the reaction CH3CH2OH* → CH3CHOH* + H* on Mo(110) precovered with 8.9 Cl per nm² (1.12 nm² cell) was studied in harmonic transition-state theory on rev-vdW-DF2 (remark: this method missed its lab check on clean surfaces' barriers; the layer rearranges into a higher form than its reference, and a lower one may exist; an adsorbed state may be short-lived; only an estimate, as no saddle converged), where its lg(k_rev/s⁻¹) at 300 °C, site-normalised, unit coverages equals 13.1.